Computed values

## Hf$_{2}$As (#129)
SevenNet-0 (machine-learned potential) results
volume: 19.3 Å³ per atom

## MgRuGa$_{2}$ (#14), (010) facet, 7.4 Å film
r²SCAN results
surface energy: 1.62 J/m²

## SrAg$_{2}$GeSi (#107), As$_\text{Si}$, 1 in 5
r²SCAN+SOC results
density of states within about 0.4 eV of the Fermi level: 0.282 states/eV per atom

## Nb$_{2}$WRuO$_{8}$ (#65), (010) facet, 6.9 Å film
HSE results
calculated band gap: 0.00 eV

## GdHg (#221), (110) facet, 13.1 Å film
HSE results
work function: 3.46 eV

## Ba$_{2}$SrBi$_{2}$ (#164)
LDA results
remark: doubtful: the gap is so narrow that the bands may be crossed or inverted
calculated band gap: 0.13 eV

## Gd2Si2O7 (C2/m), In substituting for Si, 1 in 6
GGA-PBEsol results
substitution energy: 7.41 eV

## PbTi$_{3}$O$_{7}$ (#11), substitutional vanadium on the titanium site (site 3 of 3), 1 in 12
r²SCAN+rVV10 results
net spin moment of the cell: 1 μB

## Cs$_{2}$LiFeCl$_{6}$ (#225), (110) facet, 7.1 Å film
HSE12s results
remark: not the ground state
calculated band gap: 3.68 eV

## ScPtAgZn, (110) thin film, about 9 Å thick
BEEF-vdW results
remark: doubtful
density of states within about 0.2 eV of the Fermi level: 0.500 states/eV per atom

## Zr$_{3}$MoAl$_{2}$N$_{2}$ (#156), (11$\bar{2}$0) facet, 4.8 Å film
HSE results
remark: doubtful: it includes the strain energy of another functional's geometry
surface energy: 1.85 J/m²

## YbOBr (#129), nanosheet, 2 layers
optB86b-vdW results
remark: 4f levels left out
electron affinity: 2.90 eV